DFT results

We ran HSE06-D3(BJ)//r²SCAN+rVV10 on the reaction Si-H* + MoO2Cl2 → Si-MoO2Cl* + HCl at a full inhibitor layer of butylphosphonic acid (bound by BuPO3H2 + H* → PC4H10O3* + H2; 5.1 per nm²), less one molecule per cell, on Si(100)-2×1:H, with a single H on every dimer atom (1.18 nm² cell) (remark: not checked against measurements; the separated products may be too high) and found that its ΔEr for non-interacting reactants going to non-interacting products is 0.85 eV. When a self-supporting film (orientation (111), thickness 1.76 nm) of Rh in Fm-3m (8 atomic layers, with 8 N atoms/nm² adsorbed in an ordered layer on the top face, 300 K, current along [10-1]) is calculated with r2SCAN meta-GGA (remark: not checked against measurements; magnetic here, unlike the bulk, perhaps spuriously; functionals differ widely on its moments; the adsorbed layer is unstable against desorbing as molecules), the ballistic conductance per unit width G/W is 34.6 G₀/nm, the Sharvin conductance per unit area is 1.53 ×10¹⁵ S/m², the ballistic conductance per unit area relative to bulk is 0.660, the conductivity relative to bulk at the same constant relaxation time is 0.438 and the ratio of majority-spin to total ballistic conductance is 49 %. We ran r²SCAN+rVV10 on a freestanding HfO2 membrane with (110) faces and 4 cation layers, derived from the tetragonal P42/nmc polymorph (indexed on a 3.6 × 3.6 × 5.2 Å cell, with 2 × (O replaced by 2 F) on each face per 26 Å² cell) (remark: not checked against measurements) and found that its parent bulk phase energy with the monoclinic (P21/c) bulk set to zero is 127.8 meV per cation. We ran r²SCAN+rVV10 on Bi adatom on free-standing graphene with a hexavacancy (one six-membered ring missing) whose 6 rim atoms are replaced by O (remark: this method missed its lab check; the top is a crossing of two electronic states) and found that its ETS − E_free atom for penetration through the sheet is 1.14 eV, its ETS for penetration vs. bulk Bi is 3.69 eV and its ETS for penetration vs. adatom on the pristine sheet is 1.32 eV. When the gas-phase dissociation PtMe → Pt + CH3 is calculated with CCSD(T)//ωB97X-D3(BJ) (remark: not checked against measurements; a ground state's spin is unsure), the bond dissociation energy (BDE) at 0 K is 2.97 eV. When vacancy-compensated Sr-doped HfO2 (monoclinic, P21/c) with 3.12% Sr on cation sites and 1.56% vacancies on O sites (clamped to the polar phase's (001) plane at -2% biaxial strain, in its own lowest orientation, one quasi-random Hf31SrO63 cell) is calculated with r²SCAN+rVV10 (remark: not checked against measurements), the short lattice constant of the pseudocubic cell is 4.922 angstrom, the second-longest pseudocubic lattice parameter is 5.138 angstrom and the longest edge of the pseudocubic cell is 5.342 angstrom. When the O atom (of those within 4 Å) whose 1s level changes most at an O vacancy holding one H (charge -1; with two electrons trapped on metals) in amorphous InGaZnO4 generated with a cooling rate of 3 K/ps is calculated with HSE06 ΔSCF on r²SCAN geometries (remark: not checked against measurements; a learned potential made the glass; some sites may ionize in a larger cell; some sites include a lasting rearrangement of the glass; most sites are probably less stable than at charge +1), the intersite spread in the chemical shift of the O 1s photoelectron binding energy (1σ, 19 sites) is 0.43 eV. When the gas-phase reaction SiMe2(NMe2)2 + NH3 → SiMe2(NH2)(NMe2) + HNMe2 is calculated with transition-state theory on ωB97M(2)//PBE0-D3(BJ) (remark: not checked against measurements; the barrier from the reactants' complex may be much higher), the lg(k′/s⁻¹) at 200 °C and 100 Pa coreactant partial pressure, pseudo-first-order is -13.8, the lg(k′/s⁻¹) at 300 °C and 100 Pa coreactant partial pressure, pseudo-first-order is -11.0 and the lg(k′/s⁻¹) at 400 °C and 100 Pa coreactant partial pressure, pseudo-first-order is -9.1. We ran r²SCAN+rVV10//rev-vdW-DF2 on the reaction 3 Mo(CO)6(g) + SiH4(g) → Mo3Si(s) + 18 CO(g) + 2 H2(g) (remark: this method missed its lab check, putting depositions too far uphill) and found that its E_elec(products) − E_elec(reactants) is 14.23 eV, its Gibbs free energy of reaction at 200 °C and 1 bar partial pressure of each gas is 2.46 eV, its Gibbs free energy of reaction at 300 °C and 1 bar partial pressure of each gas is 0.23 eV and its Gibbs free energy of reaction at 400 °C and 1 bar partial pressure of each gas is -1.98 eV. We ran RPA@PBEsol//r²SCAN+rVV10 on the reaction 1/2 H2(g) → H(surface) on bare InP(110) following hydrogen adsorption, 8.2 × 10¹⁴ cm⁻² H added (1.47 nm² cell) (remark: r2SCAN+rVV10 missed its lab check on metals) and found that its integral reaction energy at this coverage, averaged from zero coverage is -0.15 eV. When *Ru(C2H4) → *Ru + *C2H4 on Ru(10-11) is calculated with rev-vdW-DF2 (remark: this method missed its lab check; DFT didn't follow the whole path), the activation barrier relative to the adsorbed reactant is 0.36 eV. We ran r²SCAN-D4//PBE0-D3(BJ) on the gas-phase reaction V(O)Me3 → V(O)Me2 + Me and found that its ΔH_diss(298 K) of the bond is 245.3 kJ mol⁻¹. We ran DD-RSH-CAM on H at the O position in paratellurite (TeO2) (remark: this method missed its lab check) and found that its q_max (stable charge states) is 1 e and its lowest stable defect charge state is -1 e. We ran rev-vdW-DF2 on the reaction NH2* → NH* + H* on Mo(110) precovered with 7.1 NH per nm² (1.12 nm² cell) (remark: the layer has a lower arrangement that the search missed; the barrier may be too high, as the path starts above the reactants' lowest state; the layer rearranges into a lower form than its reference; the search may have missed a lower arrangement of the layer) and found that its N-H bond length in the transition state (breaking bond) is 1.29 angstrom, its modulus of the imaginary harmonic frequency of the transition structure on a rigid slab is 1117 cm^-1, its net QTAIM charge on the adsorbate in the transition state is -0.82 e and its ΔZPE‡ (forward) is -0.20 eV. When a Zn atom (neighbours O at 1.90, 1.90 and 1.90 Å; H at 1.82 Å; nearest metal Zn at 3.02 Å; 1.82 Å from the defect) at interstitial H (charge 0; as H on metal; nearest metals Zn at 1.7 Å, Zn at 1.8 Å, In at 2.9 Å, In at 3.3 Å and In at 3.5 Å) in amorphous multicomponent oxide with In, Ga and Zn cations in a mole ratio of 2:1:2 is calculated with r2SCAN meta-GGA (remark: a learned potential made the glass; the structure isn't a minimum in HSE06; this form is never the stable one in HSE06), the s contribution to the local spin moment in the PAW sphere is -0.004 electrons, the l = 1 projected spin population in the atom's PAW augmentation sphere is 0.014 electrons and the d component of the site-projected spin magnetisation (PAW sphere) is 0.041 electrons. When the I1-type BSF on (0001) in Ge in P63/mmc (repeated every 50 Å) is calculated with HSE06 on r²SCAN geometries (remark: a shift away from the gap comes only from the repetition), the calculated band gap reduction is -0.018 eV, the valence band edge shift with respect to the perfect crystal is -0.012 eV and the CBM shift relative to the perfect crystal is 0.006 eV. We ran r²SCAN+rVV10 on the reaction Si-O + H2O → Si-OH + H-O of one molecule with one Si-O bond in non-crystalline Si4O5N2 (at one 1.64 Å bond picked for a low transition state, with the attacked Si bonded to 3 O and 1 N, and the leaving O to 2 Si at an angle of 94° to the bond, with the molecule beside it, before it reacts) (remark: a learned potential made the glass) and found that its d(Si–O) between the attacked and leaving atoms is 1.65 angstrom, its distance of the molecule's oxygen atom from the attacked silicon atom is 3.20 angstrom, its distance d(O–H) between the molecule's O and the H being transferred is 0.97 angstrom and its r(leaving O···transferred H) is 2.05 angstrom. When Ti impurity in Ta in Im-3m is calculated with PBEsol on r²SCAN geometries (remark: the same calculation in r2SCAN missed its lab check on differences between solutes), the equilibrium vacancy-mechanism diffusion activation energy Q, measured from its lowest-energy site is 3.93 eV. When an O vacancy defect paired with P at the Si position in α-quartz SiO2 in P3221 (net spin 1 μB at charge +2 and 0 μB at charge +1, in a metastable form at charge +1) is calculated with r2SCAN meta-GGA (remark: such barriers missed their lab check, and real ones can be far lower), the classical barrier for electron capture at charge state +2 (configuration-coordinate diagram) is 1.98 eV. We ran DD-PBE0 on HSE06 geometries on an interstitial H atom paired with B at the C position in 4H-SiC in P63mc (4H polytype, charge -1, spin 1/2, on the quasi-cubic site of C, about Cs symmetry, nucleus: B with 1 H at 1.31 Å and 4 Si at 1.93 to 1.99 Å, part of the defect, 1.31 Å from the atom with the most spin) (remark: this charge is never the stable one) and found that its e²qQ/h for ¹¹B is 1.13 MHz and its Voronoi spin population of the atom is 0.078 electrons. When an In atom (neighbours O at 2.13, 2.18, 2.24, 2.27 and 2.27 Å; H at 1.84 Å; nearest metal Zn at 2.85 Å; 1.84 Å from the defect) at interstitial H (charge -1; as H on metal; nearest metals In at 1.8 Å, Zn at 2.2 Å, Zn at 2.5 Å, Zn at 3.2 Å and In at 3.3 Å) in amorphous multicomponent oxide with In, Ga and Zn cations in a mole ratio of 5:1:6 is calculated with HSE06 on r²SCAN geometries (remark: such values missed their lab check, which had only other elements; a learned potential made the glass; usually not the lowest form at this charge), the indium-115 quadrupolar coupling C_Q is -261 MHz and the EFG tensor asymmetry is 0.49. When an H atom (of a hydroxyl; nearest O at 0.989 and 2.51 Å; its O has Zn at 2.05 Å (which has 4 O), In at 2.21 Å (6 O), Zn at 2.25 Å (5 O)) at interstitial H (charge -1; as a hydroxyl; nearest metals Zn at 2.0 Å, Zn at 2.2 Å, Zn at 2.6 Å, In at 2.6 Å and Zn at 2.7 Å) in non-crystalline In-Zn oxide of metal composition In:Zn = 1:3 is calculated with LAK on r²SCAN geometries (remark: such values missed their lab check, which had only other elements; a learned potential made the glass; it may ionize in a larger cell; metals trap two of the electrons, and in HSE06 such forms are almost never as stable as charge +1), the ²H quadrupole coupling constant C_Q is 0.228 MHz and the EFG tensor asymmetry is 0.07. We ran LAK on r²SCAN geometries on an O atom (bonded to 4 In; 3.53 Å from the defect) at interstitial H (charge -1; as a hydroxyl; nearest metals In at 2.7 Å, In at 2.8 Å, In at 2.9 Å, In at 3.0 Å and In at 3.1 Å) in amorphous In2O3 (a-In2O3) (remark: such values missed their lab check; a learned potential made the glass; it may ionize in a larger cell; metals trap two of the electrons, and in HSE06 such forms are almost never as stable as charge +1) and found that its oxygen-17 quadrupolar coupling C_Q is 2.18 MHz. When the gas-phase reaction Al(nPr)Cl2 → AlCl2 + nPr is calculated with a collision-limit estimate on PBE0-D3(BJ) (remark: not checked against measurements), the upper-limit estimate of log10(k∞ / s⁻¹) at T = 200 °C is -15.6, the upper-limit estimate of log10(k∞ / s⁻¹) at T = 300 °C is -9.5 and the upper-limit estimate of log10(k∞ / s⁻¹) at T = 400 °C is -5.2.